Crystal  Space group  Functional  Result
tetragonal Ga2In2Mg  P4/mbm  r2SCAN meta-GGA  real relative permittivity (n² − k²) at 633 nm -38; imaginary part of the dielectric constant at a wavelength of 633 nm 24
V4SbTe8  F-43m  r²SCAN + SOC  orbital magnetic moment of vanadium with spins along the a axis -0.021 μ_B
Ag2ZnAuCl6  P1  r²SCAN+rVV10  mh at 2° to [001] 5.6 m0; hole mass 11° off [110] 31 m0
monoclinic Ac2InK3S6  C2/m  r²SCAN+rVV10 shifted to the HSE06 gap  RI (λ = 589 nm, ⊥ ab plane) 2.18; real part of the refractive index for E ∥ b at 589 nm 2.33; real part of the refractive index for E ∥ a at 589 nm 2.33
CaCoSi4O10  Ccce  r²SCAN+U  mean Ca Bader volume 12.1 Å^3; mean Co Bader volume 13.7 Å^3; mean Si Bader volume 2.7 Å^3; mean O Bader volume 16.8 Å^3
monoclinic I2S2Sn3  C2/m  r²SCAN+rVV10  me* 0.27 m0
triclinic C16H16N2O2  P-1  r²SCAN+rVV10 shifted to the HSE06 gap  photon energy hν at the 1 per micron onset of direct absorption 3.45 eV; computed optical absorption onset relative to Eg 0.04 eV; photon energy hν at the 10 per micron onset of direct absorption 3.57 eV; direct absorption coefficient at 589 nm 0.00 per μm; ideal solar cell efficiency η (thickness L = 0.5 μm, direct absorption) 1.4 %
C18H20MnN4O8  P-1  r²SCAN+rVV10  pressure coefficient of the band gap dE_g/dP 19.0 meV/GPa; computed volumetric deformation potential of the energy gap -0.30 eV; computed volume deformation potential of the minimum direct band gap -0.40 eV; relative change in magnetic moment per unit volumetric strain, (dM/M)/(dV/V) -0.02; modulus of hydrostatic compression 15.8 GPa
Ni4CuZn5  P4/mmm  r2SCAN meta-GGA  density of states at the Fermi level 0.32 per eV per atom
monoclinic AgF8Ni2Zn  C2/m  r²SCAN+U  computed E_gap 0.7 eV
tetragonal AlLaPd2Zn  P4/nmm  r2SCAN meta-GGA  resistivity × MFP, worst axis 24.0 ×10⁻¹⁶ Ω m²
monoclinic AgB2O6Zr  C2/c  r2SCAN meta-GGA  Vzz at the B nucleus 2.64 ×10²¹ V/m²; ηQ(B) 0.19; magnitude of CQ(B) 2.60 MHz; highest zero-field quadrupole resonance frequency of the B nuclei 1.31 MHz